Calculated properties

[r2SCAN+rVV10] (010) Sc₂InN₃ surface (C2/c, No. 15), 9.6 Å film: electron affinity = 3.6 eV
[DFT-PBEsol] CoPt3Ni3, (010) film, about 7 Å thick (on the ordered crystal's own axes): lattice constant a = 2.649 Å, lattice constant b = 18.59 Å, mean distance to the nearest neighbour = 2.480 Å, height between the outermost atoms = 5.782 Å
[DFT (r2SCAN)] LaCo₄Si (Cmmm, No. 65) (remark: doubtful): reflectance at 589 nm = 60.65 %, refractive index at 589 nm = 2.654, extinction coefficient at 589 nm = 3.691, refractive index at 193 nm = 1.530, extinction coefficient at 193 nm = 1.903
[TASK] CaSn₂, slab model of the (101̄0) surface, about 12 Å thick, with Ga for the outermost Sn (remark: doubtful): density of states within about 0.2 eV of the Fermi level = 0.278 states/eV per atom
[HSE03] La2AsTe (Pmmn): density of states within about 0.4 eV of the Fermi level = 0.338 states/eV per atom, shear modulus (Hill average) = 35.05 GPa, Young's modulus (Hill average) = 88.63 GPa, Poisson's ratio (Hill average) = 0.264, longitudinal speed of sound in a polycrystal = 4.168 km/s, transverse speed of sound in a polycrystal = 2.359 km/s
[MACE-MPA-0 (machine-learned potential)] (100) InNiO₃ surface (Pnma, No. 62), 10.6 Å film: surface energy = 1.4 J/m2
[DFT (LDA)] (110) NiAu₂ surface (I4/mmm, No. 139), 4.0 Å film (remark: doubtful: it includes the strain energy of another functional's geometry): surface energy = 2.1 J/m2
[DFT (r2SCAN)] (112̄0) Zr₄C₂TeSe surface (P6̄m2, No. 187), 6.9 Å film: work function = 3.7 eV
[hybrid DFT (HSE06)] Ca2AgIn8 (P4/mmm), Si substituting for In (site 2 of 3), 1 in 32: density of states within about 0.4 eV of the Fermi level = 0.375 states/eV per atom
[MACE-MPA-0 (machine-learned potential)] (110) Hf₅CuZn₄ surface (P4/mmm, No. 123), 9.2 Å film: surface energy = 1.6 J/m2
[PBEsol+DMFT] MgMnF₄ (P2₁/c, No. 14), Br incorporated on the F sublattice (next to 1 Mg and 2 Mn), 1 in 24: largest lasting moment of a d shell in the paramagnet = 4.927 μB, largest instantaneous moment of a d shell = 4.934 μB
[MS1] Rh₂NiGa₃ (P4/mmm, No. 123), neutral vacant Rh site, 24-atom cell: density of states within about 0.4 eV of the Fermi level = 0.422 states/eV per atom